| compound | space group | system | theory | remark | result |
|---|---|---|---|---|---|
| α-quartz GeO2 | P3121 | Y on Ge's site next to Y on Ge's site, charge -1, spin 1/2, about C1 symmetry, nucleus: Ge with 5 O at 1.78 to 1.93 Å, 1.81 Å from the atom with the most spin | PBEsol on HSE06 geometries | this charge is never the stable one | ⁷³Ge quadrupolar coupling constant 34.1 MHz; spin-up minus spin-down electron count in the atom's Voronoi cell -0.014 electrons |
| hydroxylated monoclinic ZrO<sub>2</sub>(-111), with 4.5 bridging OH per nm² | - | reaction O-H* + Ta(NMe2)5 → O-Ta(NMe2)4* + HNMe2 (first ligand exchange), 1.33 nm² surface cell | r²SCAN+rVV10 | - | position of the slab's highest filled level on the vacuum scale prior to the reaction step -6.53 eV; energy of the slab's lowest unoccupied state relative to the vacuum level before reaction -2.10 eV; outward dipole moment of the cell at the transition state relative to the unreacted surface 0.15 e Å |
| SiHCl<sub>3</sub>* → SiHCl<sub>2</sub>* + Cl* on CsCl-type RuSi(110), Ru/Si termination, 16.5 Ru per nm² precoverage | - | 0.97 nm² surface supercell | harmonic transition-state theory on RPBE//rev-vdW-DF2 | the surface itself rearranges; the program warned about an electronic state; an adsorbed state may be short-lived; the saddle is mainly another motion than the bond's breaking; further bonds break past the saddle | log10 of the reverse rate coefficient in s⁻¹ per surface site at 300 °C, for unit coverages of the reacting species -8.5 |
| the gas-phase protolysis Ta(CH3)3Cl2 + HCOOH → Ta(HCOO)(CH3)2Cl2 + CH4 | - | - | ωB97X-D3(BJ) | - | activation entropy ΔS‡ at 298 K and 1 bar for the singlet pathway from isolated reactants -199.8 J/(mol K); zero-point vibrational energy contribution to the enthalpy of activation from separated reactants along the singlet path 1.9 kJ/mol |
| tantalum on the hafnium site near the interface of a-HfO<sub>2</sub> on a-SiO<sub>2</sub> | - | interface 2, depth 0.1 Å into a-HfO<sub>2</sub>, 7 oxygen neighbors | HISS | one site in one model; shallow levels aren't counted; includes a wider rearrangement of the stack | stable charge state at the a-HfO<sub>2</sub> VBM 1 e; stable charge q with the Fermi energy at the amorphous HfO<sub>2</sub> conduction-band edge -3 e |
| NH<sub>3</sub>* → NH<sub>2</sub>* + H* on Mo(110) precovered with 1.8 CH<sub>2</sub>CHCHCH<sub>2</sub>/nm² | - | 1.12 nm² surface supercell | RPBE//rev-vdW-DF2 | the layer has a lower arrangement that the search missed; any barrier to entering the layer is left out | apparent activation barrier, referenced to the gas-phase reactant 0.43 eV |
| bare non-crystalline Al<sub>2</sub>O<sub>3</sub> | - | N atom (bonded to 2 C and Si, and to Al of the surface) of intact adsorbed SiMe3(NMe2), surface concentration Γ = 0.90 nm⁻² | r²SCAN ΔSCF on r²SCAN+rVV10 geometries | its lab check passed, but had no case like this; one small patch, and a learned potential made the glass; at best metastable, as a reacted form is lower | E<sub>B</sub>(N 1s) (adsorbate-free surface E<sub>vac</sub> = 0, calibrated to one experimental line) 405.51 eV |
| clean monoclinic HfO<sub>2</sub>(001) surface | - | O atom (in C3H7O; bonded to C, and to Hf of the surface; accepting an H bond from O) of reacted iPrOH (split into C3H7O (on Hf) and H (on O)), surface concentration Γ = 0.95 nm⁻² | PBEsol ΔSCF on r²SCAN+rVV10 geometries | its lab check passed, but had no case like this; the surface is metastable, as it has a lower form; other products may be lower | E<sub>B</sub>(O 1s) (adsorbate-free surface E<sub>vac</sub> = 0, calibrated to one experimental line) 536.78 eV; O 1s BE shift from the substrate signal 0.60 eV |